## amorphous In-Ga-Zn-O (In:Ga:Zn = 2:3:1), Ga atom (bonded to 4 O; 3.90 Å from the defect) at an O vacancy holding one H (charge -1; as H on metal; the missing O was bonded to 1 In and 2 Ga; nearest metals In at 1.8 Å, Ga at 1.8 Å, Ga at 2.4 Å, Zn at 2.8 Å and In at 2.9 Å)
r²SCAN results
remark: such values missed their lab check; a learned potential made the glass; metals trap two of the electrons, and in HSE06 such forms are almost never as stable as charge +1
⁷¹Ga quadrupole coupling C_Q (eQV_zz/h): 7.2 MHz
quadrupole asymmetry parameter η: 0.32

## single oxygen vacancy near the interface between (100)-oriented orthorhombic HfO₂ and the amorphous Al₂O₃ beneath it, 5.1 Å from interface 2 in a-Al₂O₃, coordinated by 3 Al
HISS results
remark: one site in one model; a lower structure may be missing; the same calculation in HSE06 missed its lab check
U_eff = E(q+1) + E(q−1) − 2E(q) at q = +1: -0.11 eV

## one Hf adatom at the A step of Pt(111), the step with a square microfacet
transition-state theory on r2SCAN+rVV10 with PBEsol's prefactor results
remark: this method missed its lab check on barriers; the adatom is metastable, as it's lower once it enters or rearranges the surface; the slab's magnetism may be an artefact; only a scale, as the barrier is under 3 kT
terrace diffusion hop rate per path at 400 °C: 2e+11 s⁻¹

## (V_O + N) near the interface of amorphous SiO₂ with overlying monoclinic HfO₂(001), 0.8 Å from interface 2, on the monoclinic HfO₂ side
HSE06 results
remark: one site in one model
net magnetic moment (spin only) in charge state +1: 0.00 Bohr magnetons
d_min of the N atom (bond to O, q = +1): 1.451 Å
IAO charge on the nitrogen atom (q = +1): -0.58 e

## C on O's site near the interface of amorphous HfO2 on amorphous InGa3Zn2O8, 6.8 Å into the amorphous InGa3Zn2O8 from interface 2
HSE06 results
remark: one site in one model; one charge is only metastable; the glass itself may hold the carrier; includes a wider rearrangement of the stack; an unsure charge correction; its depth differs with its charge; this method missed its lab check
Et − Ev (+4/+3), a-InGa₃Zn₂O₈: 3.47 eV

## interstitial H near the HfO₂/Si(001) interface, 0.2 Å into the Si from interface 1, the upper (001) face of Si against HfO2, bonded to 1 O at charge +1, bonded to 2 Hf at charge -1
HISS results
remark: one site in one model; one charge is only metastable; its depth differs with its charge; the same calculation in HSE06 missed its lab check
+1/-1 trap level above the silicon valence band edge: 1.67 eV

## non-crystalline SiC hydrogenated to 42 at.% H (cell formula Si₄₀C₄₄H₆₀), reaction Si-Si + HBr → Si-Br + H-Si of one molecule with one Si-Si bond, for one 2.31 Å bond taken as typical, with Si (coordinated to 2 C and 2 Si, at 103°, 113° and 114° to the bond) displaced from the attacked Si (coordinated to 1 H, 2 C and 1 Si)
rev-vdW-DF2 on r2SCAN+rVV10 geometries results
remark: not checked against measurements; the glass is a bond-switching model
energy of the molecular precursor state relative to the gas-phase molecule plus the empty glass: 0.44 eV

## hexagonal lanthanum(III) oxide [P-3m1, no. 164], silicon atom occupying a lanthanum lattice site next to a native oxygen interstitial, charge 0, spin 1/2, about C1 symmetry, nucleus: La with 8 O at 2.40 to 2.80 Å, 2.79 Å from the atom with the most spin, mean of 2 alike
PBEsol on HSE06 geometries results
remark: this charge is never the stable one; the isotropic part lacks core polarization
¹³⁹La Fermi contact hyperfine coupling: -14.8 MHz
b(¹³⁹La) (A∥ = a_iso + 2b): -1.02 MHz

## HfO₂/SiO₂/(110) Si heterostructure, Hf atom (bonded to 6 O at 1.95 to 2.33 Å; 3.3 Å from the defect's centre; 3.3 Å into the amorphous HfO2 from the SiO2/HfO2 interface nearest the channel's lower face) at an O vacancy (charge 0; 4.8 Å into the amorphous HfO2 from the SiO2/HfO2 interface nearest the channel's upper face) in a stack
HSE06 results
remark: one small model of the interface
IAO atomic charge of hafnium in the electronic ground state: 1.55 e

## reaction SiH3N(CH3)2* → SiH2N(CH3)2* + H* on Si-terminated MnP-type RhSi(011) (axes b < a < c) precovered with 3.8 PF3 per nm², supercell area of 1.58 nm²
optB88-vdW//rev-vdW-DF2 results
remark: the same calculation in rev-vdW-DF2 missed its lab check on clean surfaces' barriers; the layer rearranges into a higher form than its reference, and a lower one may exist; an adsorbed state may be short-lived; it may split as it lands
activation energy from the adsorbed reactant: 0.04 eV

## 4H-SiC [P63mc], Si on C's site next to a vacancy of C, 4H polytype, charge +1, C1 symmetry
HSE06 at r2SCAN's lattice results
average Si–Si bond length over 4 bonds to the defect Si: 2.186 Å

## β-Si3N4(10-10) with 4.5 NH2 and 4.5 NH per nm², after adsorbing 1.5 HF per nm², removal of one surface atom as NH3(g), 1.32 nm² cell
RPBE//r2SCAN+rVV10 results
remark: not checked against measurements; an upper bound
ΔE_rem (minimum over sites found, any ligands supplied by the surface): 0.06 eV

## gas-phase reaction Co(Me-amd)2 → CoH(Me-amd) + CH3NC(CH3)NCH2, Me-amd: N,N'-dimethylacetamidinate
transition-state theory on PBE0-D3(BJ)//ωB97M-V with Lindemann falloff results
remark: the same calculation in ωB97M-V missed its lab check on main-group rates; the saddle lies below the separated products; a ground state's spin is unsure; a bond opens before this saddle, over an unknown barrier
log10 of an upper bound on the rate constant in s⁻¹ at 300 °C, in 100 Pa of N₂: -4.4

## gas-phase dissociative ionization e⁻ + Pt(CO)3(py) → Pt(CO)2(py) + CO⁺ + 2 e⁻, py: pyridine
ωB97M-V//ωB97X-D3(BJ) results
remark: not checked against measurements
thermochemical threshold at 0 K: 14.85 eV

## Y diffusion along the coincidence interface of Rh(111) with Al-terminated α-Al₂O₃(0001), commensurate 3:1 interface supercell, rotated 30°, Al₂O₃ strained -2.2%/-2.2%
PBEsol results
remark: the same calculation in r2SCAN missed its lab check; an idealized interface; the cell's two interfaces act on each other across the thin layer
vacancy-mediated migration barrier of substitutional Y on Rh sites along [-101], as an Y–vacancy pair: 2.36 eV
vacancy-mediated migration barrier of substitutional Y on Rh sites along [1-21], as an Y–vacancy pair: 2.36 eV

## diamond cubic Si [Fd-3m], Sb on Si's site next to interstitial Si, net spin 1 μB at charge +2 and 0 μB at charge +1
HISS results
remark: it has rearranged away from the named sites; the pair isn't bound at some charges
ΔQ (+2/+1): 2.11 amu^½ Å
peak atomic displacement for the +2/+1 charge-state pair: 0.33 Å